[GGA-PBE] PdPt, (101) film, about 11 Å thick ({111} on the underlying cubic axes), with Au for the outermost Pd (remark: doubtful): density of states within about 0.2 eV of the Fermi level = 1.605 states/eV per atom
[r²SCAN+SOC] Pd(0 0 1) slab, t_film = 5.9 Å: density of states within about 0.2 eV of the Fermi level = 2.039 states/eV per atom